{"formula": "rock-salt ZrN", "sg": "Fm-3m", "case": "(001) surface, 9.1 Å film", "xc": "DFT-PBEsol", "N(E) within ~0.2 eV of EF [states/eV per atom]": 0.441}
{"formula": "NiSi", "sg": "Pmmn", "xc": "DFT-PBEsol", "N(E) within ~0.2 eV of EF [states/eV per atom]": 0.270, "Fermi-surface average of vF [10⁵ m/s]": 5.753}